Calculated properties

compound & space group & system & method & result \\
\hline
Rb$_{2}$AuCl (rubidium gold chloride) & #63 & uniaxial [010] strain of +2.4%, laterally clamped & PET-OMAD-S (machine-learned potential) & energy relative to the unstrained cell 1.404 meV/atom; uniaxial stress, positive in tension 0.503 GPa \\
YFI$_{2}$ & #194 & ε$_{biax}$ = -3% in the (11$\bar{2}$0) plane & rVV10 & volume 27.2 Å³ per atom \\